Computed values

PdPtZn2 (space group I4/mmm) by DFT (r2SCAN) -> reaction energy for release of solid zinc 1.04 eV per Zn atom, first-step mass loss due to Zn release 7.6 %
Zn2W3O8 (space group P6_3mc), species: Zn by a search for the first decomposition (r2SCANh), in part estimated by learned potentials -> reaction energy for release of solid zinc 0.55 eV per Zn atom, first-step mass loss due to Zn release 16.1 %